Calculated properties

supported Nb_2 cluster on a single layer of MoSe2, lowest form found, unreacted with the surface; DFT-PBEsol (remark: the same calculation in r2SCAN+rVV10 missed its lab check; rests on an intact structure that is metastable against reacting with the surface; the program warned about an electronic state); E_bind per atom, free-atom reference (positive = stable) 3.94 eV
1T-SnS2-monolayer-supported Sn2 cluster, lowest form found, unreacted with the surface; DFT-PBEsol (remark: the same calculation in r2SCAN+rVV10 missed its lab check; the program warned about an electronic state); E_bind per atom, free-atom reference (positive = stable) 2.84 eV
a 6-atom Nb cluster on bare β-Mo2N(001), lowest form found, unreacted with the surface; DFT-PBEsol (remark: the same calculation in r2SCAN+rVV10 missed its lab check; rests on an intact structure that is metastable against reacting with the surface; the program warned about an electronic state); E_bind per atom, free-atom reference (positive = stable) 6.89 eV
a 5-atom Pt cluster on β-Si3N4(10-10) with 4.5 NH2 and 4.5 NH per nm², lowest form found, unreacted with the surface; DFT-PBEsol (remark: the same calculation in r2SCAN+rVV10 missed its lab check; may include a change of the surface itself; a lower flat form between the capping groups may have been missed; the program warned about an electronic state; the flat form isn't level); E_bind per atom, free-atom reference (positive = stable) 4.53 eV
Mn_n cluster (n = 6) on silylated α-cristobalite SiO2(101) (OSiMe3 coverage 2.4 nm⁻², OH coverage 2.4 nm⁻²), lowest form found, unreacted with the surface; r2SCAN+rVV10 (remark: this method missed its lab check; may include a change of the surface itself; an atom lies within the surface; rests on an intact structure that is metastable against reacting with the surface; its magnetic state differs between methods); E_bind per atom, free-atom reference (positive = stable) 1.46 eV; splitting energy into 4-atom + 2-atom adsorbed clusters 2.63 eV; splitting energy into 3-atom + 3-atom adsorbed clusters 3.04 eV